Computed values

PBEsol ΔSCF on r2SCAN geometries run on CuAu-I ordered InGaAs2 [P-4m2], Si on In's site next to a vacancy of Ga, In and Ga in alternate (001) planes (the real alloy is mostly random), charge -2, atom: Si with 4 As at 2.36 to 2.44 Å, part of the defect (remark: such values missed their lab check; one k-point can split like atoms by about 0.3 eV; the frozen core may make Si's shifts 10 to 20% too large) finished: Si 2p core-level shift with respect to Si_Ga in the +1 charge state = -0.83 eV
HSE06 on r2SCAN geometries run on amorphous 1:4:1 indium-gallium-zinc oxide, Ga atom (with a share of the trapped electrons; neighbours O at 1.89, 1.95 and 1.95 Å; nearest metal Ga at 2.59 Å; 1.56 Å from the defect) at an O vacancy (charge 0; the missing O was bonded to 2 Ga and 1 Zn; nearest metals Ga at 1.5 Å, Ga at 1.6 Å, Zn at 2.2 Å, Zn at 3.6 Å and Zn at 3.6 Å) (remark: such values missed their lab check; a learned potential made the glass) finished: ⁷¹Ga NMR quadrupolar coupling parameter C_Q = -21.4 MHz, quadrupolar asymmetry parameter ηQ = 0.41
r2SCAN on HSE06 geometries run on cubic BN, B-on-N antisite defect (BN), charge +1, spin 1/2, about Cs symmetry, nucleus: N with 4 B at 1.54 to 1.59 Å, 2.39 Å from the atom with the most spin (remark: the ground state is unsure; in a test radical the isotropic part was over 25% off the all-electron value) finished: isotropic part of the nitrogen-14 hyperfine tensor = 9.98 MHz, nitrogen-14 anisotropic hyperfine parameter (A∥ − a)/2 = 3.20 MHz
r2SCAN+rVV10 run on Rh(110)/HfO2(100)/Rh(110) heterostructure in short circuit with HfO2 in the P42/nmc phase, 8 cation planes thick, clamped to the polar phase's lattice, pseudocubic indices, fourfold axis in the plane along the polar phase's long axis, fcc Rh strained to fit the film, abrupt single-domain model, at the wider of its two interfaces (remark: not checked against measurements; the film reconstructed here) finished: areal density of contacts between oxygen in the film and rhodium in the electrode = 7.6 per nm², min. contact length (film O to electrode Rh) = 2.00 angstrom, mean contact distance between the film's oxygen and the electrode's rhodium atoms = 2.04 angstrom, areal density of contacts between hafnium in the film and rhodium in the electrode = 16.6 per nm², min. contact length (film Hf to electrode Rh) = 2.85 angstrom, mean contact distance between the film's hafnium and the electrode's rhodium atoms = 3.23 angstrom
ωB97M-V//ωB97X-D3(BJ) run on the gas-phase dissociation PCl2(hmds)⁻ → PCl2⁻ + hmds, hmds: bis(trimethylsilyl)amido (remark: not checked against measurements) finished: reaction energy for dissociation at 0 K = 3.19 eV
RPBE on r2SCAN geometries run on TiSi [Pnma], Li on Si's site (remark: not checked against measurements) finished: dissolution energy of Li with elemental bulk Li and Si as reference states = 1.98 eV
DFT-r2SCAN run on rutile TiO2 [P42/mnm], Ti monovacancy (VTi), net spin 0 μB at charge -2 and 1 μB at charge -3, in a metastable form at charge -3 (remark: one charge is never the lowest (negative U); one charge would lose its carrier to a band; depends on the cell's size; the host also self-traps holes; such energies were too low in their lab check) finished: vertical emission energy for radiative hole capture at charge state -3 = 2.00 eV
DFT-HSE06 run on rutile GeO2, substitutional Fe on the Ge site (FeGe), in its lowest form at each charge (remark: not checked against measurements) finished: Ω_rel at q = 0 = -1.7 Å³
r2SCAN+rVV10 run on a shorted capacitor of tetragonal (P42/nmc) ZrO2 (100) between O-ended IrO2(100) electrodes, 8 cation planes thick, clamped to the polar phase's lattice, pseudocubic indices, fourfold axis in the plane along the polar phase's long axis, rutile IrO2 strained to fit the film, single domain, planes counted from an interface, mean of both sides (remark: not checked against measurements) finished: Bader charge averaged over the cations in cation plane 1 = 2.65 e, Bader charge averaged over the cations in cation plane 2 = 2.68 e, Bader charge averaged over the cations in cation plane 3 = 2.68 e, Bader charge averaged over the cations in cation plane 4 = 2.68 e
RPBE on rescaled rev-vdW-DF2 geometries run on Cl ingress at the Si-terminated (112) face of MoSi2 (tetragonal), 1.2 Cl atoms/nm², from its most stable site on the surface to that up to 2.15 Å deep (remark: not checked against measurements; a lower route may have been missed; the saddle leads to a state with a displaced host atom) finished: overall energy barrier without zero-point correction = 8.72 eV
r2SCAN on HSE06 geometries run on monoclinic Ga2O3, substitutional S on the O site complexed with substitutional Be on the Ga site (SO–BeGa), charge 0, spin 1/2, on the Ga site with 4 O at a mean 1.84 Å and the O site with 3 Ga at a mean 1.91 Å, about Cs symmetry, nucleus: S with 1 Be at 2.17 Å and 2 Ga at 2.32 Å, part of the defect and with the most spin (remark: this charge is never the stable one) finished: ³³S nuclear quadrupole coupling constant = -33.4 MHz, spin density integrated over the atom's Voronoi cell = 0.685 electrons
r2SCAN+rVV10 run on dangling bond on twofold Al-coordinated O with H added near the interface between amorphous Al2O3 and a MoS2 monolayer, 1.3 Å into the amorphous Al2O3 from interface 1 (remark: one site in one model; the defect moves or rebonds away from this site; a lower structure may be missing; not checked against measurements) finished: binding energy (positive if bound) relative to interstitial H 6.5 Å into the amorphous Al2O3 (Fermi level at mid-gap of monolayer MoS2) = 1.25 eV, binding energy (positive if bound) relative to interstitial H 6.5 Å into the amorphous Al2O3 (Fermi level at the CBM of monolayer MoS2) = 1.25 eV
harmonic transition-state theory on rev-vdW-DF2 run on the reaction HCOOH* → CHOH* + O* on Ru(0001) precovered with 1.9 (Cp) per nm², 1.59 nm² cell (remark: this method missed its lab check on clean surfaces' barriers; an adsorbed state may be short-lived) finished: log10 of the site-normalized backward rate constant in s⁻¹ at unit coverages, 300 °C = 1.7
RPBE//r2SCAN+rVV10 run on Si0.5Ge0.5(100) with OH-terminated Si and H-terminated Ge on every dimer, on alternate sides of the row, reaction O-H* + Si2Cl6 → O-Si(SiCl3)Cl2* + HCl (first ligand exchange; SiCl3 = trichlorosilyl), 1.22 nm² cell (remark: r2SCAN+rVV10 missed its lab check on barriers; one random arrangement of the alloy) finished: highest minimum-to-saddle barrier = 0.91 eV, apparent barrier referenced to separated reactants = 1.51 eV, reverse activation barrier, largest minimum-to-saddle rise = 1.06 eV, overall kinetic barrier for reaction and desorption (largest cumulative climb between any state and a later one) = 1.51 eV
RPBE on r2SCAN geometries run on Ni3Si [Pm-3m], V migration by the vacancy mechanism, on Ni's site, paired with a vacancy of Ni (remark: not checked against measurements; an upper bound; activation energies built on it missed their lab check) finished: migration barrier in all three dimensions = 0.82 eV, highest saddle-point energy for solute jumps, relative to the most stable solute–vacancy pair = 0.53 eV
r2SCAN ΔSCF on r2SCAN+rVV10 geometries run on amorphous SiO2 with 4.1 F atoms/nm², O atom (bonded to C and Hf, and to Si of the surface) of intact adsorbed Hf(OMe)4, coverage 0.69 per nm² (remark: its lab check passed, but had no case like this; one small patch, and a learned potential made the glass; the surface is metastable, as it has a lower form; at best metastable, as a reacted form is lower) finished: O 1s core-level binding energy (CLBE, from the surface's pre-adsorption vacuum level, aligned to one measured peak) = 539.02 eV, O 1s chemical shift referenced to the substrate's own O 1s line = 0.22 eV, O 1s core-level shift excluding final-state screening, relative to the same line of the substrate = 0.51 eV, relaxation contribution to the O 1s chemical shift with respect to the substrate peak = -0.29 eV
DFT-r2SCAN run on amorphous 1:2:1 indium-gallium-zinc oxide, Ga atom (bonded to 4 O; 2.98 Å from the defect) at interstitial H (charge -1; as H on metal; nearest metals Zn at 1.6 Å, Ga at 1.9 Å, Ga at 3.0 Å, Ga at 3.1 Å and Ga at 3.2 Å) (remark: such values missed their lab check; a learned potential made the glass; usually not the lowest form at this charge) finished: ⁷¹Ga NMR quadrupolar coupling parameter C_Q = 18.0 MHz, quadrupolar asymmetry parameter ηQ = 0.35
optB88-vdW//rev-vdW-DF2 run on conversion of adsorbed Hf(NH)I4 to adsorbed Hf(HI)NI3 on the Hf/N-terminated HfN(100) surface (remark: this method puts whole depositions too far uphill) finished: reaction energy at infinite separation of the adsorbed species = 2.00 eV
DFT-r2SCAN run on cubic Y2O3 [Ia-3], Si on Y's site, on the Y site with 6 O neighbours at a mean 2.28 Å, net spin 0 μB at charge -1 and 1 μB at charge -2, in a metastable form at charge -2 (remark: it has rearranged away from the named sites; one charge would lose its carrier to a band; such barriers missed their lab check, and real ones can be far lower) finished: classical electron capture barrier at charge -1 from the configuration coordinate diagram = 0.35 eV
rev-vdW-DF2 run on solid Ga(C13H25N2)(C4H9)2 (C13H25N2 has SMILES CC(=CC(C)=NC(C)(C)C)[N-]C(C)(C)C, C4H9 has SMILES [CH2-]C(C)C), molecular crystal, space group P21/c, 4 formula units per primitive cell, hypothetical packing copied from the Al analogue finished: ρ = 1.207 g cm⁻³, length of the unique-axis lattice vector = 25.029 angstrom
DFT-PBEsol run on Al3Sc [Pm-3m], randomly distributed Ag_Al substitutional defects, 2.9 per 100 lattice sites, or 4% of the Al sites finished: r.m.s. atomic displacement √⟨u²⟩ relative to the lattice sites = 0.03 angstrom, ε₁,max over all cells, relative to the perfect crystal at equal volume, ±2 points = 0.2 %
ωB97M-V/SMD//B3LYP-D4 run on attack of HF on SiF3-OTi(OH)3 (a cluster representing titanium silicate) that breaks the Si–O bond in water, 3 further explicit waters, etchant at 1 mol/L, associative path (remark: this method missed its lab check; includes the metal's uptake of water; the metal may hold too few waters; forms with a further bridge, which can be much lower, were left out) finished: reactant-complex free energy at 25 °C, referenced to the free reactants = 3.6 kJ mol⁻¹, activation free energy from the separated reactants to the first transition state (Si–F bond formation) at 25 °C = 12.3 kJ mol⁻¹, free energy of intermediate 1 (adduct) at 25 °C with respect to the separated reactants = -24.8 kJ mol⁻¹, G_rel of the 2nd TS (2 H transfers, T = 25 °C, zero at isolated reactants) = 21.8 kJ mol⁻¹, Gibbs energy ΔG of the 2nd intermediate (addition complex) relative to the infinitely separated reactants at 25 °C = -4.3 kJ mol⁻¹, free energy of the Si–O bond-forming transition state TS3 relative to the isolated reactants at 25 °C = 2.3 kJ mol⁻¹
HSE06 on r2SCAN geometries run on amorphous indium-zinc oxide (1:3 In:Zn), O atom (bonded to 1 In and 3 Zn; 3.84 Å from the defect) at an O vacancy with one H 3.4 Å away (charge -1; as H on metal; the missing O was bonded to 4 Zn; the metals nearest to the vacant site are In at 1.8 Å, Zn at 1.9 Å, Zn at 1.9 Å, Zn at 2.7 Å and Zn at 3.1 Å) (remark: such values missed their lab check; a learned potential made the glass; it may ionize in a larger cell; metals trap two of the electrons, and in HSE06 such forms are almost never as stable as charge +1) finished: ¹⁷O C_Q = 3.12 MHz
HSE06 on r2SCAN geometries run on C-doped InAlP2 (P4̅m2), 3.12% C_P, 6.8×10²⁰ cm⁻³, ordered alloy, periodic array of neutral dopants, at the undoped r2SCAN lattice, no spin-orbit coupling (remark: not checked against measurements) finished: energy difference between the valence band edge and the Fermi level (Ev − EF) = 0.226 eV, height of the conduction-band minimum (CBM) above the Fermi energy = 2.452 eV